First-principles data

Within DFT (r2SCAN), Nb₂PdIn in Pmma, No. 51 is found to have an In quadrupolar coupling constant CQ (absolute value) of 80.6 MHz and a highest NQR transition frequency for In of 12.4 MHz.